- gas-phase dissociation Hf(NiPr2)(OMe)3 → Hf(NiPr2)(OMe)2 + OCH3: PBE0-D3(BJ)//ωB97X-D3(BJ) (remark: not checked against measurements) bond dissociation energy D_0 4.93 eV